First-principles data

Ti3SnO8 in Pmma / r2SCAN+U / mean atomic volume 12.0 Å3/atom
CoMnN2 in I-42d / r²SCAN / mean atomic volume 10.3 Å3/atom
OsIr in Pmma / r²SCAN / mean atomic volume 14.1 Å3/atom
YAl7Cr8Sb8O48 in Cmm2 / r2SCAN+U / mean atomic volume 10.2 Å3/atom
KWTe2 in P-1 / r2SCAN+rVV10 / mean atomic volume 26.8 Å3/atom
Ta19O20 in Cmmm / r²SCAN / mean atomic volume 12.4 Å3/atom
MgHfZr4N6 in Cmmm / r²SCAN / mean atomic volume 11.7 Å3/atom
Co3GaB in Pm-3m / r²SCAN / mean atomic volume 10.6 Å3/atom